Computed values

Task: estimate the r2SCAN+D3(BJ) result for a freestanding sheet of In2S4Zn (P63mc) (1-layer-thick film) (remark: doubtful).
Answer: electron work function 6.6 eV

Q: What does r2SCAN give for a freestanding sheet of Ga3In3STe5 (remark: doubtful)?
A: The ionization potential is 5.4 eV.

Q: What does LDA give for Ag2CaLi2P2 (R-3m)?
A: The theoretical bandgap energy is 0.0 eV.

Q: What does PBEsol give for Cu4Ge (I4/m)?
A: The average DOS within approximately ±0.4 eV of the Fermi level is 0.268 states/eV per atom.